Calculated properties

| Crystal | System | Method | Remark | Ea from the adsorbed reactant [eV] | Ea,rev (from separately adsorbed products) [eV] | Transition-state energy relative to that on the clean surface, both referenced to the gas phase [eV] |
|---|---|---|---|---|---|---|
| reaction CN* → C* + N* on Ir(211) precovered with 3.7 CHC per nm² | 1.09 nm² cell | RPBE//rev-vdW-DF2 | the barrier may be far too high, as the path may not begin at the reactant's lowest pose; the layer rearranges into a higher form than its reference, and a lower one may exist; the search may have missed a lower arrangement of the layer | 2.17 | 1.37 | 1.25 |